Calculated properties

CdNp₃O₁₂Rb₄ (Im-3m, cubic) by r2SCAN+U → formation energy -2.6 eV/atom
NaMnAm3Ti3O12 (P1) by r2SCAN+U → formation energy -3.1 eV/atom
AuCu₄Mn (Cmmm, orthorhombic) by DFT (r2SCAN) → formation energy -0.1 eV/atom
GaO₄Os (I4₁md, tetragonal) by DFT (r2SCAN) → formation energy -1.5 eV/atom
Ti3TaMo8 (Immm) by DFT (r2SCAN) → formation energy -0.2 eV/atom
Au₆SiSnSr₂ (Pmmn, orthorhombic) by DFT (r2SCAN) → formation energy -0.5 eV/atom
Co₄In₅Ni (P4/mmm, tetragonal) by DFT (r2SCAN) → formation energy 0.1 eV/atom
GeN₂SnY₄ (P-6m2, hexagonal) by DFT (r2SCAN) → formation energy -1.3 eV/atom
FeSi₃V₁₂ (Pmmm, orthorhombic) by DFT (r2SCAN) → formation energy -0.4 eV/atom
C₁₂H₁₄ClN₃ (P-1, triclinic) by r2SCAN+rVV10 → formation energy 0.0 eV/atom
BaFeN₄Pu₂ (Cmcm, orthorhombic) by DFT (r2SCAN) → formation energy -1.1 eV/atom
C12H19CuN5O2S (P-1) by r2SCAN+rVV10 → formation energy -0.1 eV/atom
InScZn₂ (Amm2, orthorhombic) by DFT (r2SCAN) → formation energy -0.3 eV/atom
CFe₂Sn₂Th₂ (C2/m, monoclinic) by DFT (r2SCAN) → formation energy -0.4 eV/atom
Au₂Cu₂Pd₃ (C2/m, monoclinic) by DFT (r2SCAN) → formation energy -0.1 eV/atom
Ca2ZnHfS5 (Cmc21) by DFT (r2SCAN) → formation energy -1.9 eV/atom
O₈Rb₃V₂Yb (P-3m1, trigonal) by DFT (r2SCAN) → formation energy -2.7 eV/atom
Zr3Ir2Zn (Pmma) by DFT (r2SCAN) → formation energy -0.7 eV/atom
C₅Rh₃Sr₄ (C2/m, monoclinic) by DFT (r2SCAN) → formation energy -0.3 eV/atom
CdCl₆K₂Pb (P4mm, tetragonal) by r2SCAN+rVV10 → formation energy -1.7 eV/atom
CrMn₂Se₄ (P-1, triclinic) by DFT (r2SCAN) → formation energy -0.8 eV/atom
Nd2MoTe3O12 (Pnma) by r2SCAN+rVV10 → formation energy -2.2 eV/atom
Na3PaU2S6 (C2/m) by DFT (r2SCAN) → formation energy -1.7 eV/atom
Co₉Ta₂Zr (R-3m, rhombohedral) by DFT (r2SCAN) → formation energy -0.1 eV/atom